Computed values

Q: What does DFT-r2SCAN give for AgLiP2Y (space group Pmmm, No. 47) (+2% strain along [010], no Poisson relaxation)?
A: The density of states N(E) averaged over approximately E_F ± 0.2 eV is 0.324 states/eV per atom.

Task: estimate the rev-vdW-DF2 result for CdO2Sn (space group P4mm, No. 99) (remark: doubtful: the cell is unstable against strain in DFT).
Answer: elastic tensor component C11 44.17 GPa, elastic tensor component C12 51.13 GPa, elastic tensor component C13 13.13 GPa, elastic tensor component C33 16.41 GPa and elastic tensor component C44 -7.75 GPa

Q: What does DFT-PBE give for GeN2Zn (space group R3m, No. 160) (sheared by +2.25% between the [11-20] and [1-100] axes)?
A: The total energy per atom referenced to zero strain is 1.438 meV atom⁻¹ and the shearing stress (τ) is 1.763 GPa.

Task: estimate the GFN1-xTB (tight binding) result for SiSn (space group I-4m2, No. 119).
Answer: volume 18.9 Å³/atom

Task: estimate the vdW-DF-C09 result for As2GaIn3P2 (space group R3m, No. 160).
Answer: E_form -0.19 eV/atom

Task: estimate the CHGNet 0.3.0 (machine-learned potential) result for Pt2Si2Th (space group P4/nmm, No. 129) (-3% equibiaxial strain in (001)).
Answer: total energy per atom referenced to zero strain 8.762 meV atom⁻¹ and average of the two in-plane principal stresses (tension taken as positive) -2.678 GPa

Q: What does MACE-MPA-0 (machine-learned potential) give for CdZnO2 (space group Pmc21) (P1 order with 67% unlike pairs)?
A: The relative energy taking the Cm atomic ordering with 58% unlike-species pairs as zero is -15.00 meV atom⁻¹.

Q: What does DFT-PBEsol give for BiNaO6Zr2 (space group R3, No. 146) (+2% equibiaxial strain in (10-10)) (remark: without LO-TO splitting)?
A: The ω_max(Γ) is 749 cm^-1.

Task: estimate the DFT-PBE result for Mg5S3Se2 (space group R3m, No. 160).
Answer: computed energy band gap 2.64 eV

Q: What does GFN1-xTB (tight binding) give for Ga6N5P (space group Cm, No. 8) (+3% equibiaxial strain in (001))?
A: The volume is 15.1 Å³/atom.

Q: What does DFT-PBE give for C2NbTa (space group P-6, No. 174)?
A: The ρ_calc is 10.12 g cm⁻³, the mean nearest-neighbor separation is 2.169 angstrom, the lattice constant a is 5.298 angstrom, the lattice constant c is 6.033 angstrom and the average distance from the C site to its 5 nearest neighbors is 2.195 angstrom.

Task: estimate the HSE06@PBE result for GeO8Si2Sn (space group P1, No. 1) (-0.5% equibiaxial strain in (001)).
Answer: computed E_g^dir 4.893 eV